{"compound": "wurtzite AlN", "space_group": "P6₃mc, No. 186", "system": "vanadium incorporated on the Al sublattice, 1 in 36", "method": "HSE", "remark": "doubtful: it includes the strain energy of another functional's geometry", "substitution energy E_sub [eV]": 1.36}
{"compound": "Al6 Ir5", "space_group": "C2/m, No. 12", "system": "Sn incorporated on the Al sublattice (12-fold site), 1 in 18", "method": "GGA-PBEsol", "substitution energy E_sub [eV]": 1.62}
{"compound": "Cu1 Pd1 Pt2 Sc4", "space_group": "R-3m, No. 166", "system": "Ga incorporated on the Pt sublattice, 1 in 8", "method": "HSE", "remark": "doubtful", "substitution energy E_sub [eV]": 1.45}
{"compound": "Ge3 Si7 Sn2", "space_group": "Cm, No. 8", "system": "As incorporated on the Ge sublattice (next to 2 Ge and 2 Si), 1 in 9", "method": "GGA-PBEsol", "remark": "doubtful", "substitution energy E_sub [eV]": 0.41}
{"compound": "H6 Hf1 K2", "space_group": "P-62m, No. 189", "system": "Cs incorporated on the K sublattice, 1 in 12", "method": "HSE", "substitution energy E_sub [eV]": 0.58}
{"compound": "Nb1 Ni1 Sn1", "space_group": "P6₃/mmc, No. 194", "system": "Sb incorporated on the Sn sublattice, 1 in 12", "method": "GGA-PBEsol", "substitution energy E_sub [eV]": 0.06}
{"compound": "Nb1 S5 Te3 W3", "space_group": "P3m1, No. 156", "system": "As incorporated on the S sublattice (site 3 of 5), 1 in 15", "method": "HSE06+D3(BJ)", "substitution energy E_sub [eV]": 1.70}
{"compound": "ilmenite CdSnO3", "space_group": "R-3", "system": "S substituting for O, 1 in 24", "method": "HSE", "remark": "doubtful: it includes the strain energy of another functional's geometry", "substitution energy E_sub [eV]": 2.65}